Formula  System  Functional  Remark  Result
H-covered 4H-SiC(000-1) with bilayer steps, apart from the reacting sites  reaction SiHCl3(g) → SiHCl2* + Cl* (dissociative adsorption) at two neighbouring atoms of a step's edge (bare Si and bare Si), surface supercell of 2.62 nm²  r2SCAN+rVV10  not checked against measurements; a structure isn't fully relaxed; its electronic state is in doubt  adsorption energy before reaction (negative if bound) -0.39 eV; reaction energy (from the separated reactants to the product) -3.12 eV
α-cristobalite SiO2(101) with 4.9 single silanols per nm²  reaction O-H* + MoOCl4 → O-MoCl4(OH)* (addition across a double bond), 1.63 nm² cell  HSE06-D3(BJ)//r2SCAN+rVV10  not checked against measurements  adsorption energy before reaction (negative if bound) -1.00 eV; reaction energy (from the separated reactants to the product) -0.36 eV
OH/H-terminated Si(100)-(2×1) (one of each per dimer, all OH on the same side of the dimer row)  reaction O-H* + InMe3 → O-InMe2* + CH4 (first ligand exchange), simulation cell of area 1.18 nm²  RPBE//r2SCAN+rVV10  not checked against measurements  adsorption energy before reaction (negative if bound) 0.19 eV; reaction energy (from the separated reactants to the separated products) -1.15 eV; reaction energy (from the separated reactants to the adsorbed products, before desorption) -1.11 eV; desorption energy of the gaseous product -0.04 eV
Ge(110) surface with its remaining dangling bonds terminated by H  reaction BH3(g) → BH2* + H* (dissociative adsorption) at two bonded surface atoms (bare Ge and bare Ge), surface supercell of 1.36 nm²  RPBE//r2SCAN+rVV10  not checked against measurements  adsorption energy before reaction (negative if bound) -0.54 eV; reaction energy (from the separated reactants to the product) -0.70 eV
Si(110) surface with its remaining dangling bonds terminated by H  reaction GeH4(g) → GeH3* + H* (dissociative adsorption; GeH3 goes to the Si atom and H to the Ge atom) at two bonded surface atoms (bare Si and bare Ge), surface supercell of 1.25 nm²  HSE06-D3(BJ)//r2SCAN+rVV10 with a CCSD(T) cluster correction  not checked against measurements  adsorption energy before reaction (negative if bound) -0.33 eV
β-Si<sub>3</sub>N<sub>4</sub>(0001) (NH<sub>2</sub>: 6.0 nm⁻², NH: 6.0 nm⁻²)  etch step (*N)2(*NH)TiF + H2O(g) → (*N)2TiF(OH)···*NH2 (H2O adding across the Ti-N back bond (to *NH); Ti in place of the reacting Si atom), in-plane cell area of 1.50 nm²  HSE06-D3(BJ)//r2SCAN+rVV10 with a ωB97M-V cluster correction  not checked against measurements  adsorption energy before reaction (negative if bound) -0.50 eV; reaction energy (from the separated reactants to the product) -0.40 eV
fluorinated (10-10)-oriented wurtzite ZnO, fluorine areal density 11.9×10¹⁴ cm⁻²  ligand transfer F* + BBr3 → Br* + BFBr2, which hands Br to a top Zn atom (originally bonded to 4 F and 1 O), cell area 1.34 nm²  HSE06-D3(BJ)//r2SCAN+rVV10  not checked against measurements; the surface is metastable, as it has a lower form  adsorption energy before reaction (negative if bound) -1.30 eV; reaction energy (from the separated reactants to the separated products) -1.47 eV; reaction energy (from the separated reactants to the adsorbed products, before desorption) -2.51 eV; desorption energy of the gaseous product 1.05 eV